Simulation summary

Formula, Symmetry, System, Functional, Remark, Result
Cu3Si, "P-6m2, no. 187", -, RPBE, doubtful, avg. Fermi velocity vF 8.348 10⁵ m/s
PbSiPAs, "R3m, no. 160", 8 GPa, DFT-LDA, -, avg. Fermi velocity vF 10.80 10⁵ m/s
SrSn2, "P6/mmm, no. 191", lattice parameters set to SrGa2 values, PBEsol+D3(BJ), doubtful, avg. Fermi velocity vF 6.035 10⁵ m/s
CaZnSn2, "P4/mmm, no. 123", -, PBEsol+D3(BJ), doubtful, avg. Fermi velocity vF 6.648 10⁵ m/s
LuIn3, "Pm-3m, no. 221", -, r2SCAN meta-GGA, -, avg. Fermi velocity vF 8.307 10⁵ m/s; Voigt–Reuss–Hill shear modulus 27.67 GPa; VRH-averaged elastic modulus E 72.28 GPa; elastic stiffness coefficient c11 98.35 GPa; elastic stiffness coefficient c12 44.05 GPa; elastic stiffness coefficient c44 28.02 GPa
ZrN, "P6_3/mmc, no. 194", (0001)-plane biaxial strain: -1%, WC, doubtful, avg. Fermi velocity vF 4.684 10⁵ m/s
B2 AlCo, -, -, DFT (PBE), doubtful, avg. Fermi velocity vF 2.818 10⁵ m/s
α-LiBi, -, -, PW91, -, avg. Fermi velocity vF 13.20 10⁵ m/s
B2 ZrRu, "Pm-3m, no. 221", 8 GPa, r2SCAN meta-GGA, doubtful, avg. Fermi velocity vF 7.145 10⁵ m/s
hcp Ag, -, -, rev-vdW-DF2, doubtful, avg. Fermi velocity vF 13.28 10⁵ m/s
Cu3Au-type Ni3Pt, -, -, DFT (PBEsol), doubtful, avg. Fermi velocity vF 2.358 10⁵ m/s
Y2RhZn, "P4/mmm, no. 123", (001)-plane biaxial strain: -1.5%, DFT (PBEsol), doubtful, avg. Fermi velocity vF 3.741 10⁵ m/s
Sn, "Fm-3m, no. 225", -, DFT (PBE), doubtful, avg. Fermi velocity vF 14.37 10⁵ m/s
LiRh, P-6m2, -, DFT (PBE), doubtful, avg. Fermi velocity vF 3.379 10⁵ m/s; ωp ∥ c 0.714 eV
InGaN2, P4/mmm, on the lattice of InScN2, DFT (PBE), -, avg. Fermi velocity vF 3.339 10⁵ m/s; Voigt–Reuss–Hill shear modulus 83.20 GPa; VRH-averaged elastic modulus E 205.4 GPa; elastic stiffness coefficient c11 278.6 GPa; elastic stiffness coefficient c12 21.65 GPa; elastic stiffness coefficient c13 96.53 GPa
HfZrN2, P-6m2, -3% biaxial strain in the (0001) plane, DFT (PBE), doubtful, avg. Fermi velocity vF 4.986 10⁵ m/s